We ran PBEsol on randomly placed interstitial C atoms in NiSi (space group Pnma) (12.0 per 100 lattice sites, begun on the site that a learned potential chose) (remark: the interstitials may not be on their most stable site; the lattice partly rebuilt itself on relaxing; a cell changed shape, which a film might not allow) and found that its energy change per interstitial when started instead from the DFT-search site is -0.04 eV. We ran harmonic transition-state theory on RPBE//rev-vdW-DF2 on cyclo[CH(CH3)CH2CH2CH2CH2](ads) → cyclo[C(CH3)CH2CH2CH2CH2](ads) + H(ads) on Si-terminated HfSi(210) (axis convention b < c < a) and found that its log10 of the backward rate constant in site⁻¹ s⁻¹ at 300 °C and unit coverages is 9.7 and its log10 of the probability of reaction per surface impingement from the gas at 300 °C is -18.1. We ran HSE06 at r²SCAN's lattice on Si on C's site next to Ti on Si's site in 4H-SiC (space group P63mc) (4H polytype, charge +3, Cs symmetry, local vibrational mode: the highest of 6, in a phonon gap) (remark: its lab check passed, but had no case like this; the ground state's spin is unsure) and found that its ν_harm is 725 1/cm. When P on Si's site with added H near the interface of nitrided SiO2 on the polar faces of 4H-SiC (3.3 Å deep on the 4H-SiC side of interface 1, nitrided SiO2/Si-face 4H-SiC(0001)) is calculated with HISS (remark: one site in one model; not checked against measurements), the ΔE_rxn of passivation by atom exchange with molecular H2 (< 0 if exothermic, mid-gap Fermi level in 4H-SiC) is 1.63 eV. When the band of the antisymmetric C-H stretch of CH3 bonded to Si (6 modes per cell) at the reacting site after the step O-H* + SiMe3(NMe2) → O-SiMe3* + HNMe2 on a-HfO2 (6.7 OH/nm²) (supercell cross-section 1.2 nm²) is calculated with PBEsol (remark: not checked against measurements; one small patch, and a learned potential made the glass; the product may have lower forms; rough, from few k-points), the IIR per cell (in-plane, x + y) is 30 km/mol. We ran HSE06 on an O atom (bonded to 2 Si at 1.60 to 1.66 Å with an angle of 138°; 1.6 Å from the defect's centre; 0.8 Å into the Si from the interface) at a Si dangling bond (backed by two Si and one O) (charge +1; 1.7 Å into the Si from the interface) in a stack of SiO2 film on the Si(001) substrate (remark: one small model of the interface) and found that its ground-state IAO charge of O is -0.85 e. When a free-standing 0.7 nm thick (100) film of Ru2Si (space group Pnma) (16 atomic layers, both faces Ru-terminated and cut 0.18 Å above the next Si layer) is calculated with PBEsol + non-self-consistent spin-orbit coupling on rescaled r²SCAN geometries (remark: functionals differ widely on its moments), the electronic density of states at the Fermi energy, N(EF) is 1.01 states/(eV atom). When the recoil ejection of SiO from the surface of initially bare β-Si3N4(10-10), then modified (2 N replaced by 3 O: 0.8 per nm²) (kick along the outward normal to the group SiO as a whole with ligands that it shared with its neighbours, which has 3 Si-N and 1 O-Si bonds to the surface and whose Si lies 1.21 Å below the highest atom, 1.32 nm² cell at 0 K, one trajectory after a recoil of 14.74 eV) is calculated with r²SCAN molecular dynamics, the ΔPE at 6.9 fs is 2.81 eV, the ΔPE at 15.03 fs is 6.53 eV, the ΔPE at 25.76 fs is 8.23 eV, the ΔPE at 41.68 fs is 9.77 eV, the ΔPE at 62.26 fs is 11.86 eV and the ΔPE at 84.2 fs is 11.27 eV.